With rev-vdW-DF2, we obtain for monoclinic S$_{3}$SeWZr (space group Pm) (+4.5% [001] uniaxial strain) a volume of 20.7 Å³ per atom.

With HSE06, we obtain for cubic CuIr$_{7}$ (space group Fm$\bar{3}$m) a density of electronic states g(E) within roughly 0.2 eV on either side of the Fermi level of 0.700 states/eV per atom.

With r2SCAN, we obtain for monoclinic HfNb$_{2}$S$_{8}$Ta (space group C2/m) a density of electronic states g(E) within roughly 0.4 eV on either side of the Fermi level of 0.356 states/eV per atom.

Calculations on tetragonal AsBiCd$_{2}$Cs$_{2}$ (space group P4mm) with LDA yield a wavenumber of the lowest-lying optical phonon at the Brillouin zone centre (negative if imaginary) of 38.71 cm⁻¹.

With r2SCAN, we obtain for NbCr3Al2C2 (space group P3m1) a volume of 11.8 Å³ per atom.

Calculations on rhombohedral C$_{7}$Si$_{4}$Ti$_{3}$ (space group R3m) ((0001) biaxial strain, ε = +0.8%) with r2SCAN (remark: doubtful) yield a CBM effective mass of 0.82 m_e.

Calculations on FeIr2 (space group P-3m1) (spins up-up-down) with AM05 yield a maximum local spin moment of 2.453 μB.

With r2SCAN, we obtain for tetragonal Ir$_{8}$Ru (space group I4/mmm) (+1.5% [100] uniaxial strain) a lattice parameter c of 3.824 Å, a mass per unit volume of 21.11 g/cm^3, an average nearest-neighbour interatomic distance of 2.699 Å, a smallest first-neighbour distance of ruthenium of 2.704 Å, a largest Ru–ligand distance in the first coordination shell of 2.745 Å and a strain averaged over the two transverse directions of -0.338 %.

Calculations on MgSnP2O8 (space group C2/m) with LDA (remark: doubtful: it includes the strain energy of another functional's geometry) yield an enthalpy of formation of -2.52 eV atom⁻¹.

With SevenNet-0 (machine-learned potential), we obtain for trigonal AsAu$_{4}$Bi$_{2}$Ca$_{4}$P (space group P3m1) a volume of 24.4 Å³ per atom.

Calculations on orthorhombic GaOSc$_{3}$ (space group Pmmm) with PBEsol yield a density of electronic states g(E) within roughly 0.2 eV on either side of the Fermi level of 0.547 states/eV per atom and a total energy with respect to the Pm$\bar{3}$m structure of 100.7 meV/atom.

With LDA, we obtain for trigonal Cl$_{3}$Co (space group P$\bar{3}$1m) a total energy with respect to the C2/m structure of 6.47 meV/atom.